Simulation summary

oxygen vacancy near the a-Hf0.5Zr0.5O2/a-SiO2 interface, 5.6 Å into the amorphous Hf0.5Zr0.5O2 from interface 1, total charge +1, reaction: H in the O vacancy → the vacancy + H on a nearby anion by HSE06 + transition-state theory with a kT/h prefactor (remark: one path at one site in one model; an end point may not be fully relaxed; may include a change elsewhere in the stack; not checked against measurements) => log10 k_f (k_f in s⁻¹, ZPE-corrected) at 125 °C -19.0, log10 k_f (k_f in s⁻¹, ZPE-corrected) at 400 °C -5.7, log10 of the reverse-reaction rate per second with zero-point vibrational energy correction, 125 °C 8.7, log10 of the reverse-reaction rate per second with zero-point vibrational energy correction, 400 °C 10.7
dissociation of adsorbed Mo(NH2)I4 into adsorbed Mo(NH)I4 and H on Mo/N-terminated β-Mo2N(001) by harmonic transition-state theory on rev-vdW-DF2 (remark: this method missed its lab check on barriers; close to its periodic image, so may depend on the cell's size) => log10 k_fwd (s⁻¹) at 200 °C 1.8, log10 k_fwd (s⁻¹) at 300 °C 3.8, log10 k_fwd (s⁻¹) at 400 °C 5.3
amorphous indium gallium oxide with an atomic In:Ga ratio of 2:1, O atom (bonded to 2 In and 2 Ga; 3.42 Å from the defect) at interstitial H (charge -1; as a hydroxyl; nearest metals In at 2.4 Å, In at 2.5 Å, In at 2.5 Å, In at 2.9 Å and Ga at 3.2 Å) by r²SCAN (remark: such values missed their lab check; a learned potential made the glass; it may ionize in a larger cell; metals trap two of the electrons, and in HSE06 such forms are almost never as stable as charge +1; includes a lasting rearrangement of the glass) => ¹⁷O quadrupolar coupling constant C_Q -2.17 MHz, η_Q 0.21
amorphous In-Ga oxide (In:Ga = 1:1), O atom (bonded to 1 In and 2 Ga at 1.79 to 2.18 Å), defect-free, quenched sample 5 by HSE06 on r²SCAN geometries (remark: such values missed their lab check; a learned potential made the glass) => ¹⁷O quadrupolar coupling constant C_Q 5.32 MHz
bare (100)-oriented MgO surface, ordered monolayer of the sulfonic acid C10H5F17O3S (R-SO3H → RSO3* + H*, R = 1H,1H,2H,2H-perfluorodecyl, H* on a surface anion), 3.25 molecules per nm², 2 per cell by optB88-vdW on rev-vdW-DF2 geometries (remark: this kind of calculation missed its lab check; such changes were mostly too negative) => ΔΦ (vacuum level shift, no band bending) 1.65 eV
gaseous SiH3(CH2tBu), name: (neopentyl)silane by G0W0@ωB97X-D3(BJ)//ωB97X-D3(BJ) => ionization energy of occupied level 7, counted from the highest, degenerate levels grouped 13.9 eV, ionization energy of occupied level 8, counted from the highest, degenerate levels grouped 14.4 eV, ionization energy of occupied level 9, counted from the highest, degenerate levels grouped 15.1 eV, ionization energy of occupied level 10, counted from the highest, degenerate levels grouped 15.6 eV, ionization energy of occupied level 11, counted from the highest, degenerate levels grouped 17.3 eV, ionization energy of occupied level 12, counted from the highest, degenerate levels grouped 18.3 eV
H3PO4-induced splitting of Si(OSiH3)(OH)2-OSiH3 (SiO2 model cluster) at its Si–O bond under aqueous conditions, no further explicit waters, etchant at 1 mol/L, associative path by PBE0-D3(BJ)/SMD//B3LYP-D4 (remark: this method missed its lab check) => activation free energy at 25 °C (largest rise from the reactants or any earlier minimum) 75.0 kJ/mol, decadic logarithm of the Eyring–Polanyi rate per bond in s⁻¹ at 25 °C with etchant at 1 mol dm⁻³ -0.4
P42/nmc-phase Hf0.5Zr0.5O2 whose cation sites are 6.25% Lu and whose O sites are 1.56% vacant, the vacancies compensating the dopant, clamped to the polar phase's (001) plane at +2% biaxial strain, in its own lowest orientation, one quasi-random Hf15Zr15Lu2O63 cell by r²SCAN+rVV10 (remark: this method missed its lab check; the tetragonal cell is distorted, and is tetragonal only on average) => energy relative to the polar orthorhombic Pca2_1 film -14.4 meV per formula unit